First-principles data

At the r2SCAN+SOC level, the (101) surface plane of RbAu₄In₂ (No. 140) (12.1 Å film) (remark: doubtful) shows a near-Fermi-level density of states (DOS, window half-width ≈ 0.2 eV) of 0.304 states/eV per atom.
According to r2SCAN, the (100) surface plane of WCrSi₄ (No. 12) (11.5 Å film) (remark: doubtful) has a near-Fermi-level density of states (DOS, window half-width ≈ 0.2 eV) of 0.395 states/eV per atom.
According to vdW-DF-cx, TiNiSi₄ (No. 166) has a near-Fermi-level density of states (DOS, window half-width ≈ 0.2 eV) of 0.343 states/eV per atom.
At the PBE+D3(BJ) level, TiPtSe₂Te₂ (No. 156) shows a near-Fermi-level density of states (DOS, window half-width ≈ 0.2 eV) of 0.377 states/eV per atom.
According to PBE, a (001)-oriented film of NiH (about 7 Å thick) (remark: doubtful) has a near-Fermi-level density of states (DOS, window half-width ≈ 0.2 eV) of 0.543 states/eV per atom.
At the r2SCAN level, the (010) surface plane of LaPt₂GeSi (No. 25) (6.5 Å film) shows a near-Fermi-level density of states (DOS, window half-width ≈ 0.2 eV) of 0.594 states/eV per atom.
At the r2SCAN level, the (010) surface plane of MoGeO₄ (No. 65) (10.1 Å film) (remark: not the ground state) shows a near-Fermi-level density of states (DOS, window half-width ≈ 0.2 eV) of 0.252 states/eV per atom, a near-EF spin polarization of 80.74 % and a maximum spin magnetic moment on a single atom of 1.365 μB.
At the WC level, the (101) surface plane of CuO (No. 131) (10.3 Å film) shows a near-Fermi-level density of states (DOS, window half-width ≈ 0.2 eV) of 0.583 states/eV per atom.
According to LDA, the (010) surface plane of Hf₂V₂CN₃ (No. 12) (4.6 Å film) has a near-Fermi-level density of states (DOS, window half-width ≈ 0.2 eV) of 0.672 states/eV per atom.
According to AM05, the (112̄0) surface plane of TlPb (No. 166) (6.9 Å film) has a near-Fermi-level density of states (DOS, window half-width ≈ 0.2 eV) of 0.523 states/eV per atom.
According to rev-vdW-DF2, a two-dimensional structure of Ti₂Te₂P (No. 166) (2 layers) has a near-Fermi-level density of states (DOS, window half-width ≈ 0.2 eV) of 0.466 states/eV per atom.
According to PBE+rVV10L, ordered W₀.₅Mo₀.₅ (No. 67) has a near-Fermi-level density of states (DOS, window half-width ≈ 0.2 eV) of 0.543 states/eV per atom and a mean Fermi speed of 7.415 10⁵ m/s.
At the PBE+D3(BJ) level, a two-dimensional structure of NbWS₄ (No. 8) (1 layer) shows a near-Fermi-level density of states (DOS, window half-width ≈ 0.2 eV) of 0.475 states/eV per atom.
According to PBE, the (001) surface plane of rock-salt HfC (No. 225) (13.9 Å film) has a near-Fermi-level density of states (DOS, window half-width ≈ 0.2 eV) of 0.130 states/eV per atom.
According to r2SCAN, PdSn₄ (No. 68) (remark: doubtful) has a near-Fermi-level density of states (DOS, window half-width ≈ 0.2 eV) of 0.316 states/eV per atom.
According to r2SCAN, the (001) surface plane of FeB-type TiSi (No. 62) (5.0 Å film) has a near-Fermi-level density of states (DOS, window half-width ≈ 0.2 eV) of 1.075 states/eV per atom.